First-principles data

Task: estimate the r²SCAN result for NaAgScInO4 [P21/m].
Answer: electronic dielectric permittivity εel (r2SCAN meta-GGA) 4.38

Q: What does r²SCAN give for PbIn6Hf(BO3)8 [R-3]?
A: The electronic dielectric permittivity εel (r2SCAN meta-GGA) is 3.59.

Q: What does r²SCAN give for CuMgSi3N5 [Cc]?
A: The electronic dielectric permittivity εel (r2SCAN meta-GGA) is 4.94.

Task: estimate the r²SCAN result for Na8Ti8S31 [P1].
Answer: electronic dielectric permittivity εel (r2SCAN meta-GGA) 6.35

Task: estimate the r²SCAN result for Ba4SiTe2 [I-42d].
Answer: electronic dielectric permittivity εel (r2SCAN meta-GGA) 9.81

Task: estimate the r²SCAN result for PbBi6O8(SO4)3 [P-1].
Answer: electronic dielectric permittivity εel (r2SCAN meta-GGA) 5.13

Q: What does r²SCAN give for Zr2ON2 [P-3m1]?
A: The electronic dielectric permittivity εel (r2SCAN meta-GGA) is 7.45.

Task: estimate the r²SCAN result for cadmium hafnate [Pnma].
Answer: electronic dielectric permittivity εel (r2SCAN meta-GGA) 4.70

Q: What does r²SCAN give for Li2MgBr4 [I4/mmm]?
A: The electronic dielectric permittivity εel (r2SCAN meta-GGA) is 3.29.

Task: estimate the r²SCAN result for Rb2MgZn2Si2H10 [P-1].
Answer: electronic dielectric permittivity εel (r2SCAN meta-GGA) 3.16

Q: What does r²SCAN give for InSnAsO6 [P-31c]?
A: The electronic dielectric permittivity εel (r2SCAN meta-GGA) is 4.07.

Task: estimate the r²SCAN result for Cs4PdTe2Br2 [Cmmm].
Answer: electronic dielectric permittivity εel (r2SCAN meta-GGA) 5.03

Task: estimate the r²SCAN result for TlGa2(BO3)3 [P-62c].
Answer: electronic dielectric permittivity εel (r2SCAN meta-GGA) 3.83

Task: estimate the r²SCAN result for Al2TeO6 [P321].
Answer: electronic dielectric permittivity εel (r2SCAN meta-GGA) 3.51

Task: estimate the r²SCAN result for Mg15Te4Se11 [P-3m1].
Answer: electronic dielectric permittivity εel (r2SCAN meta-GGA) 6.29

Q: What does r²SCAN give for Rb3TlF4 [Pm-3m]?
A: The electronic dielectric permittivity εel (r2SCAN meta-GGA) is 2.49.

Task: estimate the r²SCAN result for Yb2LuNbO6 [P21/c].
Answer: electronic dielectric permittivity εel (r2SCAN meta-GGA) 12.87

Task: estimate the r²SCAN result for olivine-type CaYGaO4.
Answer: electronic dielectric permittivity εel (r2SCAN meta-GGA) 3.42

Task: estimate the r²SCAN result for CoAlO3 [C2/m].
Answer: electronic dielectric permittivity εel (r2SCAN meta-GGA) 5.18

Q: What does r²SCAN give for Li4Sr4Ga3AlN8 [P1]?
A: The electronic dielectric permittivity εel (r2SCAN meta-GGA) is 5.43.

Q: What does r²SCAN give for NaSbTe2 [Fd-3m]?
A: The electronic dielectric permittivity εel (r2SCAN meta-GGA) is 13.98.

Q: What does r²SCAN give for GaAl2Sb3 [Pmn21]?
A: The electronic dielectric permittivity εel (r2SCAN meta-GGA) is 11.46.

Task: estimate the r²SCAN result for Li2Ca2MgSn2Te6 [R3m].
Answer: electronic dielectric permittivity εel (r2SCAN meta-GGA) 10.93

Q: What does r²SCAN give for LiAlSn2F12 [P-31c]?
A: The electronic dielectric permittivity εel (r2SCAN meta-GGA) is 2.11.

Experiment gives RbF (phase not stated) an electronic permittivity of 1.96 (4 K).
Q: What does r²SCAN give for rubidium fluoride [P63/mmc]?
A: The electronic dielectric permittivity εel (r2SCAN meta-GGA) is 1.83.

Q: What does r²SCAN give for ordered Cd0.5Zn0.5Te [P-4m2]?
A: The electronic dielectric permittivity εel (r2SCAN meta-GGA) is 7.69.

Task: estimate the r²SCAN result for Zn2ZrTiN4 [Pc].
Answer: electronic dielectric permittivity εel (r2SCAN meta-GGA) 8.87

Task: estimate the r²SCAN result for phenacite-type lithium orthomolybdate.
Answer: electronic dielectric permittivity εel (r2SCAN meta-GGA) 2.73

Task: estimate the r²SCAN result for ordered Mg0.7Zn0.3O [Pmmn].
Answer: electronic dielectric permittivity εel (r2SCAN meta-GGA) 3.44

Q: What does r²SCAN give for Ra2ZnTeO6 [Fm-3m]?
A: The electronic dielectric permittivity εel (r2SCAN meta-GGA) is 4.50.

Q: What does r²SCAN give for ordered Hg0.5Cd0.5Te [R3m]?
A: The electronic dielectric permittivity εel (r2SCAN meta-GGA) is 11.53.

Task: estimate the r²SCAN result for Bi2WO6 [Pca21].
Answer: electronic dielectric permittivity εel (r2SCAN meta-GGA) 5.68